First-principles data

DFT (PBE) run on Mn₂PtNi₅ (Pmmm, no. 47) finished: calculated E_gap = 0.00 eV
DFT (PBEsol) run on Cs₂CuBiBr₆ (Fm3̄m, no. 225) finished: mass per unit volume = 5.191 g/cm^3, mean nearest-neighbour distance = 2.879 angstrom, lattice parameter along the a axis = 10.92 angstrom, average distance from the Cu site to its 6 nearest neighbors = 2.601 angstrom
DFT (PBEsol) run on Rb2SiBrI5 (I4mm) finished: mass per unit volume = 4.474 g/cm^3, mean nearest-neighbour distance = 2.878 angstrom, lattice parameter along the a axis = 7.891 angstrom, cell length c = 10.89 angstrom, average distance from the Rb site to its 12 nearest neighbors = 3.917 angstrom
DFT (PBE) run on AgGa (R3̄m, no. 166), same cell size and shape as AgAl finished: calculated E_gap = 0.00 eV